crystal & symmetry & system & method & remark & result \\
\hline
4H-silicon carbide & P63mc, hexagonal & W-on-Si substitution, at the k site of Si, total magnetic moment 1 μ_B for q = +1 and 2 μ_B for q = 0 & HISS & such values missed their lab check & vertical luminescence energy for conduction-band electron capture, initial defect charge +1 1.44 eV; E_opt (vertical), electron photoionization to the conduction band from charge 0 2.17 eV; Eem for hole capture at q = 0 (vertical, if radiative) 1.51 eV; vertical valence-band-to-defect transition energy, initial charge +1 2.24 eV \\
monoclinic hafnium oxide & P21/c, monoclinic & Te-on-O substitution, 3-fold Hf-coordinated O site, mean distance 2.08 Å, total magnetic moment 0 μB for q = +2 and 1 μB for q = +1 & HSE06 hybrid DFT & it has rearranged away from the named sites; one charge is never the lowest (negative U); the host also self-traps holes; such energies were too low in their lab check & Eem for hole capture at q = +1 (vertical, if radiative) 1.50 eV; vertical valence-band-to-defect transition energy, initial charge +2 4.88 eV \\
α-quartz SiO2 & P3221 & interstitial O, net spin 1 μB at charge -1 and 0 μB at charge -2, in a metastable form at charge -1 & DD-r2SCAN & such values missed their lab check & vertical luminescence energy for conduction-band electron capture, initial defect charge -1 2.04 eV; E_opt (vertical), electron photoionization to the conduction band from charge -2 6.45 eV; Eem for hole capture at q = -2 (vertical, if radiative) 4.13 eV; vertical valence-band-to-defect transition energy, initial charge -1 8.54 eV \\
germanium & - & Sb-vacancy complex, total spin moment of 1 μB in the 0 charge state and 2 μB in the -1 charge state & HSE06 hybrid DFT & the spin is unsure; depends on the cell's size; such energies were too low in their lab check & vertical luminescence energy for conduction-band electron capture, initial defect charge 0 0.53 eV; E_opt (vertical), electron photoionization to the conduction band from charge -1 0.64 eV; Eem for hole capture at q = -1 (vertical, if radiative) 0.15 eV; vertical valence-band-to-defect transition energy, initial charge 0 0.26 eV \\
β-silicon nitride & - & pair made of an O interstitial defect and a H interstitial defect, spin magnetic moments of 1 and 0 μB in charge states 0 and -1, respectively, metastable in charge state 0 & HISS & one charge is never the lowest (negative U); such values missed their lab check & vertical luminescence energy for conduction-band electron capture, initial defect charge 0 3.55 eV; E_opt (vertical), electron photoionization to the conduction band from charge -1 6.57 eV; Eem for hole capture at q = -1 (vertical, if radiative) 0.06 eV; vertical valence-band-to-defect transition energy, initial charge 0 3.07 eV \\
cubic Y2O3 & Ia-3 & vacancy of O, net spin 0 μB at charge +2 and 1 μB at charge +1 & DD-r2SCAN & such values missed their lab check & vertical luminescence energy for conduction-band electron capture, initial defect charge +2 2.08 eV; E_opt (vertical), electron photoionization to the conduction band from charge +1 4.22 eV \\
gallium nitride & - & pair made of a vacant Ga site and a Mn-on-Ga substitution, total spin moment of 5 μB in the 0 charge state and 4 μB in the -1 charge state & HISS & the spin is unsure; such values missed their lab check & vertical luminescence energy for conduction-band electron capture, initial defect charge 0 1.47 eV; E_opt (vertical), electron photoionization to the conduction band from charge -1 2.91 eV; Eem for hole capture at q = -1 (vertical, if radiative) 1.15 eV; vertical valence-band-to-defect transition energy, initial charge 0 2.59 eV \\
α-alumina & - & native O interstitial, total spin moment of 1 μB in the +1 charge state and 0 μB in the 0 charge state & HISS & such values missed their lab check & vertical luminescence energy for conduction-band electron capture, initial defect charge +1 5.81 eV; vertical valence-band-to-defect transition energy, initial charge +1 3.63 eV \\
silicon & - & pair made of substitutional In and substitutional B, total spin moment of 0 μB in the 0 charge state and 1 μB in the -1 charge state & HSE06 hybrid DFT & the spin is unsure; such energies were too low in their lab check & vertical luminescence energy for conduction-band electron capture, initial defect charge 0 0.73 eV; E_opt (vertical), electron photoionization to the conduction band from charge -1 1.01 eV; Eem for hole capture at q = -1 (vertical, if radiative) 0.13 eV; vertical valence-band-to-defect transition energy, initial charge 0 0.41 eV \\
monoclinic gallium oxide & - & pair made of a H interstitial defect and a vacant O site, O site surrounded by 3 Ga atoms averaging 1.91 Å away, m_tot(q = +2) = 1 μB, m_tot(q = +1) = 0 μB, q = +2 not in its ground-state configuration & DD-r2SCAN & one charge is never the lowest (negative U); the pair isn't bound at some charges; such values missed their lab check & vertical luminescence energy for conduction-band electron capture, initial defect charge +2 3.34 eV \\
IGZO & P2/m, monoclinic & pair made of a vacant In site and a Li-on-Zn substitution, cation-ordered structure, In site coordinated by 6 O, average distance 2.19 Å, total magnetic moment 1 μB for q = -1 and 2 μB for q = -2, metastable configuration for q = -1 & r2SCAN meta-GGA & may be a broken-symmetry spin state; one charge is never the lowest (negative U); such energies were too low in their lab check & vertical luminescence energy for conduction-band electron capture, initial defect charge -1 1.14 eV; vertical valence-band-to-defect transition energy, initial charge -1 0.65 eV \\
m-zirconia & - & Os-on-Zr substitution, total spin moment of 1 μB in the +3 charge state and 2 μB in the +2 charge state & HISS & such values missed their lab check & vertical luminescence energy for conduction-band electron capture, initial defect charge +3 4.30 eV \\